DFT results

When a Pd₆SiSb₂(21-30) slab in P-62m, no. 189 is calculated with r2SCAN, the surface energy σ is 1.0 J m-2.

When the (10-11) surface plane of Si₂O₃(CN₂) in R32, no. 155 is calculated with r²SCAN+rVV10, the surface energy σ is 0.6 J m-2.

When a CuAsSe(010) slab in Pnma, no. 62 is calculated with r2SCAN, the surface energy σ is 0.4 J m-2.

We ran r2SCAN on the (112) surface of YMnCo4 in I-4m2 and found that its surface energy σ is 1.9 J m-2.

We ran r2SCAN on a Zr₄Ni₄GaGe₂As(100) slab in I-42m, no. 121 (non-spin-polarized) and found that its surface energy σ is 2.0 J m-2.

When an Er₃BiMgSe₃(100) slab in Pm-3m, no. 221 is calculated with r²SCAN+rVV10, the surface energy σ is 0.5 J m-2.

When a Ga₄GeS₄(210) slab in Pa-3, no. 205 is calculated with r2SCAN, the surface energy σ is 0.7 J m-2.

We ran r²SCAN+rVV10 on a CsTl₃Br₄(210) slab in Pm-3m, no. 221 and found that its surface energy σ is 0.2 J m-2.